Calculated properties

[DFT (r2SCAN)] RuV3S6 (P6322): resistivity times mean free path along worst axis = 234 ×10⁻¹⁶ Ω m²